O-vacancy–H complex near the interface of Al-doped HfO2/SiO2 on Si(001), 0.5 Å into the amorphous SiO2 from interface 2, the first interface of SiO2 with HfO2 by HISS (remark: one site in one model; one charge is only metastable; includes a wider rearrangement of the stack; the same calculation in HSE06 missed its lab check) => ε(+1/0) − E_VBM, Si 2.21 eV
an O vacancy with added Cl near the interface of Al2O3 on Si(001), 0.2 Å into the amorphous Al2O3 from interface 1, the upper (001) face of Si against Al2O3 by HISS (remark: one site in one model; a metastable level in HSE06; the same calculation in HSE06 missed its lab check) => ε(0/-1) − E_VBM, Si 1.16 eV
H interstitial close to the Si(111)/Si3N4 interface, z = 0.6 Å into a-Si3N4 (z = 0 at interface 1), nearest bonded atoms 1 N at q = +1 and 1 Si at q = -1 by HISS (remark: one site in one model; the same calculation in HSE06 missed its lab check) => ε(+1/-1) − E_VBM, Si 1.35 eV
Si vacancy defect near the (001) Si/Si2N2O interface, Δz = 2.3 Å into Si from interface 1, site with coordination 4 (all Si) by HISS (remark: one site in one model; one charge is only metastable; a nearby site is lower; a lower state of another sort isn't counted; includes a wider rearrangement of the stack; the same calculation in HSE06 missed its lab check) => ε(0/-1) − E_VBM, Si 1.73 eV
Si dangling bond (backed by two O and one Si) with added S near the interface of SiO2 on Si(001) (model 2), 0.9 Å into the a-SiO2 from interface 1 by HISS (remark: one site in one model; one charge is only metastable; a lower structure may be missing; the passivant also bonds to other atoms; includes a wider rearrangement of the stack; its rebonding leaves an atom further out short of a bond; the same calculation in HSE06 missed its lab check) => ε(+1/0) − E_VBM, Si -1.46 eV